Calculated properties

- monoclinic ordered In$_{0.5}$Ga$_{0.5}$Se [Pm], nanosheet, 1 layer thick: SevenNet-l3i5+D3(BJ) (machine-learned potential) cleaving energy 0.29 J m⁻²
- trigonal WSTe [P-3m1], nanosheet, 2 ML: rev-vdW-DF2 cleaving energy 0.36 J m⁻²
- trigonal ordered GaSe$_{0.5}$S$_{0.5}$ [P3m1], nanosheet, 3 ML: PBE+D3(BJ) cleaving energy 0.31 J m⁻²
- monoclinic ReMo$_3$S$_5$Te$_3$ [Cm], nanosheet, 2 ML: PBE+D3(BJ) cleaving energy 0.63 J m⁻²